Within r²SCAN+rVV10, a neutral Ca atom on Ga's site in H-covered GaN(0001) (H on three top atoms in four, 1.05 nm² cell) (remark: this method missed its lab check; includes a rearrangement of the surface; may include the trapping of the dopant's carrier; the polar slab has an unscreened field) is found to have a segregation energy E(threefold top-layer site) − E(atomic layer 5) of -1.85 eV and a segregation energy from the fifth to the third atomic layer (negative if favorable) of -0.14 eV.